Simulation summary

| crystal | case | method | bond distance of the new Si-N bond in the product state [Å] |
|---|---|---|---|
| AlN(10-10) surface terminated by one NH2 per top-layer Al and one H per top-layer N | reaction N-H* + SiH3(NiPr2) → N-SiH3* + HNiPr2 (first ligand exchange), 0.93 nm² cell | r2SCAN+rVV10 | 1.71 |